[r²SCAN+rVV10] VNi2Te3 (2L) (remark: this method failed a lab check: work of separation): ideal work of separation = 0.353 J m⁻²
[r²SCAN+rVV10] cubic MgTe2(110) with a cubic GaAs(110) overlayer: work of separation W_sep = 0.688 J m⁻², smallest cross-interface atomic separation = 2.58 Å, dipole potential step across the interface = 0.530 eV
[r²SCAN+rVV10] cubic Cs2SnCl6(110) with a cubic ZnTe(110) overlayer: work of separation W_sep = 0.115 J m⁻², smallest cross-interface atomic separation = 3.53 Å, dipole potential step across the interface = -0.0407 eV
[r²SCAN+rVV10] Fm-3m KBr(100) on Fm-3m NaF(100): work of separation W_sep = 0.224 J m⁻², smallest cross-interface atomic separation = 2.84 Å, dipole potential step across the interface = 0.157 eV